Calculated properties

Formula	Space group	Case	Method	Remark	Result
AlN	-	Nᵢ-Nᵢ pair, charge +1, spin 1/2, about C1 symmetry, nucleus: Al with 4 N at 1.85 to 1.88 Å, 2.91 Å from the atom with the most spin	hybrid DFT (HSE06)	the isotropic part lacks core polarization	smallest-magnitude principal value of the ²⁷Al hyperfine tensor 14.2 MHz; ²⁷Al principal hyperfine constant Aii (middle in magnitude) 15.4 MHz; largest-magnitude principal value of the ²⁷Al hyperfine tensor 21.3 MHz
a-In–Ga–Zn–O with cation ratio In:Ga:Zn = 5:1:6	-	Zn atom (neighbours O at 1.95, 2.07 and 2.17 Å; H at 1.65 Å; nearest metal Zn at 2.80 Å; 1.65 Å from the defect) at an O vacancy with one H 2.7 Å away (charge 0; as H on metal; the missing O was bonded to 1 In and 3 Zn; the metals nearest to the vacant site are Zn at 1.9 Å, Zn at 2.0 Å, In at 2.2 Å, Zn at 2.2 Å and Zn at 3.1 Å)	LAK on r2SCAN geometries	not checked against measurements; a learned potential made the glass; it may ionize in a larger cell; the isotropic part lacks core polarization; this form is never the stable one in HSE06	isotropic part of the ⁶⁷Zn hyperfine interaction 113 MHz; ⁶⁷Zn hyperfine tensor eigenvalue closest to zero 104 MHz; principal ⁶⁷Zn hyperfine coupling constant of intermediate magnitude 105 MHz; largest-magnitude principal value of the ⁶⁷Zn hyperfine tensor 128 MHz
a-Al₂SiO₅	-	reaction Si-O + HCl → Si-Cl + H-O of one molecule with one Si-O bond, single typical site: bond length 1.61 Å, Si under attack with 4 O neighbors, departing O with 2 Si neighbors and a bond angle of 144°	r2SCAN+rVV10	this method missed its lab check on reaction energies; a learned potential made the glass; other bonds change too; the search is unsure in glasses with a metal; includes a lasting rearrangement of the glass	reaction energy relative to the gas-phase molecule and the pristine glass (negative = exothermic) 1.97 eV
β-Ga2O3	C2/m	Hg on Ga's site, charge -1, on the Ga site with 6 O at 1.94 to 2.07 Å, atom: O with 2 Ga at 1.80 Å and 1 Hg at 2.19 Å, 2.2 Å from the defect	r2SCAN ΔSCF	such values missed their lab check	oxygen 1s core-electron binding energy minus its value at the same site in the defect-free lattice -1.00 eV; O 1s core-level shift with respect to the site-averaged pristine bulk value -0.88 eV; O 1s BE shift due to initial-state effects, relative to the same lattice site in the pristine bulk -0.81 eV; final-state contribution to the O 1s core-level shift relative to the same site in the perfect crystal -0.19 eV
Si–O bond cleavage in SiH(OSiH₃)₂–OSiH₃ (HSQ cluster model) by HF₂⁻ in aqueous solution	-	explicit solvation by 3 further H2O, 1 mol dm⁻³ etchant, by an associative mechanism	PBE0-D3(BJ)/SMD//B3LYP-D4	this method missed its lab check	relative Gibbs energy of the pre-reactive complex (25 °C, separated reactants as zero) 42.1 kJ/mol; free-energy difference at 25 °C (first intermediate, an adduct, minus separated reactants) 45.2 kJ/mol; relative Gibbs energy of TS2 (2 H transfers, 25 °C, separated reactants = 0) 56.8 kJ/mol; G(INT2, adduct) − G(separated reactants) at 25 °C 48.2 kJ/mol; Gibbs free energy of the third intermediate (adduct) relative to the separated reactants at 25 °C 51.5 kJ/mol; Gibbs free energy of TS3 (Si-O bond cleavage) relative to the separated reactants at 25 °C 55.4 kJ/mol
a-InGaZnO₄ (low density, 4.75 g/cc)	-	Ga atom (with a share of the trapped electrons; neighbours O at 1.85, 1.97, 2.06 and 2.27 Å; nearest metal Zn at 2.74 Å; 1.43 Å from the defect) at an O vacancy (charge 0; the missing O was bonded to 2 In and 1 Ga; nearest metals Ga at 1.4 Å, In at 2.0 Å, In at 2.0 Å, Ga at 3.1 Å and Zn at 3.1 Å)	DFT (r2SCAN)	a learned potential made the glass	ns(defect) − ns(no defect) within the same atom's sphere 0.06
a-In–Ga–Zn–O with cation ratio In:Ga:Zn = 1:3:6	-	O atom (bonded to 2 In and 2 Zn; 3.19 Å from the defect) at an O vacancy with one H 2.4 Å away (charge -1; as H on metal; the missing O was bonded to 2 In, 1 Ga and 1 Zn; the metals nearest to the vacant site are In at 1.7 Å, Ga at 1.9 Å, Zn at 2.3 Å, In at 2.6 Å and Zn at 3.4 Å)	DFT (r2SCAN)	such values missed their lab check; a learned potential made the glass; it may ionize in a larger cell; metals trap two of the electrons, and in HSE06 such forms are almost never as stable as charge +1	nuclear quadrupole coupling constant C_Q of ¹⁷O -1.32 MHz; quadrupolar asymmetry 0.52
HfSiO4	I41/amd	Si on Hf's site next to Si on Hf's site, charge +3, C1 symmetry, local vibrational mode: the 2nd highest of 4 found about its light atoms, in a phonon gap	DFT (r2SCAN)	its lab check passed, but had no case like this; further local modes may be missing	harmonic vibrational wavenumber 747 cm⁻¹; harmonic frequency with ³⁰Si replacing ²⁸Si at both Si sites of the defect 742 cm⁻¹
gaseous SiMe3(NC4H8)	-	name: trimethyl(pyrrolidino)silane	binary-encounter-Bethe (BEB) theory on G0W0 levels//ωB97X-D3(BJ)	not checked against measurements	total ionisation cross section σ_ion for 70 eV electrons 26.8 Å²; total ionisation cross section σ_ion for 100 eV electrons 25.8 Å²; total ionisation cross section σ_ion for 200 eV electrons 20.1 Å²; total ionisation cross section σ_ion for 500 eV electrons 11.6 Å²; total ionisation cross section σ_ion for 1000 eV electrons 7.00 Å²
GaN	-	In_Ga-Nᵢ pair, μ_tot(q = +2) = 1 μB, μ_tot(q = +1) = 2 μB	HISS	the pair isn't bound at some charges; such barriers missed their lab check, and real ones can be far lower	Marcus-theory energy barrier to electron capture, initial charge +2 1.23 eV; classical hole-capture energy barrier from the crossing of the configuration-coordinate curves, initial charge +1 0.04 eV; Marcus barrier for hole capture in charge state +1 0.05 eV
amorphous In-Zn mixed oxide with a molar In-to-Zn ratio of 1:5	-	Zn atom (with a share of the trapped electrons; neighbours O at 2.05, 2.08 and 2.34 Å; H at 2.16 Å; nearest metal Zn at 2.52 Å; 1.7 Å from the defect) at an O vacancy holding one H (charge -1; as H on metal; the missing O was bonded to 1 In and 3 Zn; nearest metals Zn at 1.7 Å, Zn at 1.9 Å, In at 2.1 Å, Zn at 2.6 Å and Zn at 2.9 Å)	DFT (r2SCAN)	not checked against measurements; a learned potential made the glass; it may ionize in a larger cell; metals trap two of the electrons, and in HSE06 such forms are almost never as stable as charge +1; without the cell's charged background, about 0.2 eV higher per unit of positive charge; with the core hole its sign may differ	initial-state Zn 1s core-level binding energy shift relative to the Zn average in the defect-free film 0.62 eV; initial-state chemical shift of the Zn 1s XPS binding energy from the same atom's defect-free value -0.26 eV
monolayer GeSe (SnS type)	-	at +4% strain along the zigzag axis with the other axis held, in a form that is relaxed from a start with the two planes slid opposite ways, and the metals close together between the chalcogens, on the polar form's lattice	r2SCAN+rVV10	not checked against measurements	energy relative to the polar phase -49.23 meV per 4-atom cell
(11-20) 4H-SiC with a nitrided SiO₂ dielectric	-	C atom (bonded to 1 C at 1.65 Å and 3 Si at 1.92 to 1.94 Å; bonded to the added C; 7.0 Å into the 4H-SiC from the other interface) at C on Si's site (charge 0; 6.8 Å into the 4H-SiC from the interface) in a stack	r2SCAN ΔSCF on HSE06 geometries	atoms' shifts narrowly missed their lab check; one small model of the interface	C 1s core-level shift relative to the mean binding energy inside defect-free 4H-SiC 0.60 eV
ZnO	-	Cᵢ center, charge state +1, 1 unpaired electron, free-carrier scattering neglected, defect concentration 1 × 10²⁰ cm⁻³, T = 300 K, RTA	HSE06 (partly with r2SCAN force constants) + T-matrix and Boltzmann transport	the same calculation in r2SCAN missed its lab check on dopants that give free carriers; the defect's scattering is probably a little low; leaves out scattering by the defect's spin or reorientation; from a small supercell, whose images affect the defect strongly; rough, as an atom is too loosely held to be harmonic	vibrational frequency below which modes carry 50% of the phonon heat flux 1.7 THz; cutoff phonon mean free path for 50% accumulation of κ_lat 170 nm
clean (0001) surface of titanium	-	surface Ti atom (bonded to 9 Ti, and to C and Co of the adsorbate; 0.2 Å above the adsorbate-free surface's top heavy atom) beside the adsorbed product of the step CoCp(CO)2 → Co(C5H5)(CO)* + CO*, adsorbate coverage of 0.84 per nm²	r2SCAN+rVV10	the product may have lower forms	shortest Ti–Ti bond 2.72 angstrom; d_max(Ti–Ti) 3.09 angstrom; r(Ti_surf–C_ads) 2.68 angstrom; r(Ti_surf–Co_ads) 2.98 angstrom
V at the coincidence interface of Cu(111) with N-terminated TiN(111)	-	one solute atom per 0.66 nm², matched at 4:3 surface cells, rotated by 30°, TiN strained by -2.4% and -2.4%	RPBE	the same calculation in r2SCAN missed its lab check; an idealized interface, with no sites tried inside the TiN; the two sides sheared, so it depends on the coverage	free-surface minus interface segregation energy per solute atom (Rice-Wang, negative = embrittling), with the solute on the Cu fracture surface 2.32 eV